Calculated properties

Task: estimate the PBEsol result for a neutral nickel monovacancy (next to 4 In and 8 Ni) in Ni₆InSn (space group P4/mmm, No. 123) (32-atom supercell, elemental reference states).
Answer: E_f 1.1 eV